{"formula": "CaSnIrO6", "sg": "P-31c", "xc": "r²SCAN", "incompressibility [GPa]": 106}
{"formula": "MnNi4Zn", "sg": "#12", "xc": "r²SCAN", "shortest Ni–Ni distance [Å]": 2.49, "shortest Ni–Zn distance [Å]": 2.49, "shortest Mn–Ni distance [Å]": 2.51}
{"formula": "C17H16O2", "sg": "P21", "xc": "r²SCAN+rVV10", "E_form [eV per atom]": -0.13}
{"formula": "Fe4Ni5", "sg": "#71", "xc": "r²SCAN", "Fe 3d electron count per atom (filled states)": 6.7, "centre of gravity of the occupied Fe 3d states with respect to the Fermi energy [eV]": -3.24, "Ni 3d electron count per atom (filled states)": 8.8, "centre of gravity of the occupied Ni 3d states with respect to the Fermi energy [eV]": -2.45}